Computed values

Ag6 O8 S1 Si1 in I4₁/amd
functional: r2SCAN
energy to sulfide it with H2S: -3.91 eV per H₂S